Calculations on a parallel bilayer of H-WTe2 on SnS2 in AbC BcB stacking (stacking written from the bottom layer up, anion sites capitalized, lattice mismatch fully accommodated by strain) with optB86b-vdW (remark: not checked against measurements; rough, as the gap is nearly or fully closed) yield a theoretical E_gap of 0.01 eV.

With HSE06 on r2SCAN+rVV10 geometries, we obtain for Zn/Ge co-doped rocksalt AlN with 25% Zn and 25% Ge on the cation sites (relaxed lattice parameters and positions (zero stress), one Al₂₄Zn₁₂Ge₁₂N₄₈ SQS, no configurational averaging) (remark: this method missed its lab check) a theoretical E_gap (counting any defect levels) of 2.67 eV.

With HSE06 on r2SCAN+rVV10 geometries, we obtain for Pca2_1 HfO₂:(La,Y) with 3.12% La and 3.12% Y on the cation sublattice and 1.56% charge-compensating V_O on the O sublattice (unstressed, one Hf₃₀LaYO₆₃ SQS, uniform polarization inversion, polar → tetragonal → reversed polar) (remark: the tetragonal structure is distorted) a theoretical E_gap (at the transition state) of 5.57 eV.

With HSE06 on r2SCAN+rVV10 geometries, we obtain for B3-type ZnO:Ga with cation-site occupancies of 4.17% Ga and 2.08% compensating vacancies (relaxed lattice parameters and positions (zero stress), one Zn₄₅Ga₂O₄₈ SQS, no configurational averaging) (remark: this method missed its lab check) a theoretical E_gap (counting any defect levels) of 2.23 eV.

With r2SCAN+rVV10, we obtain for Sr/Ti co-doped rocksalt AlN with 12.5% Sr and 12.5% Ti on the cation sites (relaxed lattice parameters and positions (zero stress), one Al₃₆Sr₆Ti₆N₄₈ SQS, no configurational averaging) (remark: the same calculation in HSE06 missed its lab check) a theoretical E_gap (counting any defect levels) of 1.35 eV.

With r2SCAN+rVV10, we obtain for Pca2₁ HfO₂ with Sr on 6.25% and Mo on 6.25% of the cation sites (relaxed lattice parameters and positions (zero stress), one Hf₂₈Sr₂Mo₂O₆₄ SQS, no configurational averaging) (remark: not checked against measurements) a theoretical E_gap (counting any defect levels) of 2.14 eV.

Calculations on vacancy-compensated Al-doped rocksalt ZnO (Al on 8.33% and vacancies on 4.17% of all cation sites) (relaxed lattice parameters and positions (zero stress), one Zn₄₂Al₄O₄₈ SQS, no configurational averaging) with LDA (remark: the same calculation in HSE06 missed its lab check) yield a theoretical E_gap (counting any defect levels) of 1.35 eV.

With HSE06 on r2SCAN+rVV10 geometries, we obtain for polar orthorhombic (Pca21) ZrO₂ with Al on 3.12% of the cation sites and H on 1.56% of the anion sites (stress-free, one Zr₃₁AlO₆₃H SQS, most favourable unconstrained ferroelectric reversal path identified in a cell of 32 f.u.) a theoretical E_gap (at the transition state) of 5.54 eV.